DFT results

V4Mo (space group R-3m) was studied in r²SCAN, where its V 3d electron count per atom (filled states) equals 3.9, its band center ε_3d − E$_F$ of occupied V states equals -1.45 eV, its Mo 4d electron count per atom (filled states) equals 5.5 and its band center ε_4d − E$_F$ of occupied Mo states equals -2.19 eV.